{"formula": "isolated Na⁰–Ni⁰ atom pair", "case": "lowest electronic state found, head-on collision, by centre-of-mass energy", "xc": "scalar-relativistic MP2", "remark": "not checked against measurements; less sure, as one determinant describes the pair poorly", "distance of closest approach (at 30 eV) [Å]": 1.091}